DFT results

r²SCAN ΔSCF on r²SCAN+rVV10 geometries gives a surface Zn atom (bonded to 4 O, and to O of the adsorbate; 1.2 Å below the adsorbate-free surface's top heavy atom) beside reacted H2O2 (split into HO2 (on Zn) and H (on O)) on hydroxylated wz-ZnO(0001) (5.6 μ-OH nm⁻²) (adsorption density 0.92 nm⁻²) (remark: the slab has an unscreened polarization field; the slab's own field lowers the top's lines by roughly 0.2 eV against the substrate's; other products may be lower) a Zn 2p3/2 core-level shift with respect to the substrate line of 0.07 eV and an initial-state component of the Zn 2p3/2 binding energy shift with respect to the substrate line of -0.27 eV.